When the band of the bend of SiH bonded to three Si (2 modes per cell) at the reacting site before the step H* + H* → H2(g) (at neighbouring atoms of two dimers in one row (Si-H and Ge-H)) on otherwise uncovered (001) face of silicon in its 2×1 reconstruction (simulation cell of 2.4 nm²) is calculated with r2SCAN+rVV10, the intensity-weighted mean harmonic frequency is 617 cm-1 and the harmonic frequency of the deuterated isotopologue (D replacing H) is 455 cm-1. When the band of the bend of OH bonded to two Al (the 3rd highest in wavenumber of 3 such; one mode per cell) at the reacting site before the step O-H* + HfCl4 → O-HfCl3* + HCl on hydroxylated α-Al₂O₃(0001) with a bridging OH density of 15.3 nm⁻² (simulation cell of 1.4 nm²) is calculated with rev-vdW-DF2 (remark: such values missed their lab check in r2SCAN+rVV10; less sure, as it couples to atoms that were held), the harmonic vibrational frequency is 747 cm-1.